Calculated properties

## Cs2KBiCl6 (space group P21/c)
r2SCAN+rVV10 results
bulk modulus K: 19 GPa

## SrLu2Al2O7 (space group I4/mmm)
r2SCAN meta-GGA results
bulk modulus K: 194 GPa